With LAK, we obtain for Pt4CoCuAl6 [I4/mmm] (+1% biaxial strain in the (001) plane) a density of states within about 0.4 eV of the Fermi level of 0.340 states/eV per atom.
Calculations on La₃Au₃Al₄Ga₂ [Cm] with PBEsol yield a density of states within about 0.4 eV of the Fermi level of 0.519 states/eV per atom.
Calculations on Ni5Al6 [Immm] (+2% biaxial strain in the (001) plane, other dimensions held) with MVS yield a density of states within about 0.4 eV of the Fermi level of 0.403 states/eV per atom.
With r2SCAN, we obtain for La₄Y₄SnGe₃S₂ [Amm2] a density of states within about 0.4 eV of the Fermi level of 0.640 states/eV per atom.
With PBEsol, we obtain for Ta₃VMn₄Co₈ [Pm3̄m] (under biaxial strain of +1.5% in the (111) plane) a density of states within about 0.4 eV of the Fermi level of 0.768 states/eV per atom, a spin polarisation near the Fermi level of 24.65 %, a largest spin moment on one atom of 3.251 μB, an energy relative to the unstrained cell of 6.913 meV/atom and a mean in-plane stress, positive in tension of 5.937 GPa.
Calculations on HfZrSn₂Se₈ [P1̄] with rev-vdW-DF2 yield a density of states within about 0.4 eV of the Fermi level of 0.307 states/eV per atom.
Calculations on LaTeO [Cmce] (+1.5% (001) biaxial strain, out-of-plane dimension fixed) with mBEEF yield a density of states within about 0.4 eV of the Fermi level of 0.182 states/eV per atom.
With r2SCAN, we obtain for CsRbCd2SbP [P-3m1] (on the lattice of CsRbZn2SbP) a density of states within about 0.4 eV of the Fermi level of 0.129 states/eV per atom.